Compound  Symmetry  Functional  Surface energy [J/m²]
BaGa3AlThN6(110) surface  #1  PBEsol  1.10